We ran PBEsol on the (110) surface of Ga3As2Sb [Cmc21] (12.1 Å film) and found that its electron affinity is 3.94 eV.
We ran SOGGA on a neutral vacancy on the P sublattice in Ca1 Co4 P2 [P42/mnm, No. 136] (28-atom supercell) and found that its density of states within about 0.4 eV of the Fermi level is 1.072 states/eV per atom.